DFT results

Ru(CO)4 adsorbed on Ru(0001) precovered with 5.9 O per nm², 1.02 nm² cell / optB88-vdW//rev-vdW-DF2 (remark: the same calculation in rev-vdW-DF2 missed its lab check on clean surfaces) / energy of adsorption (negative = exothermic) -2.95 eV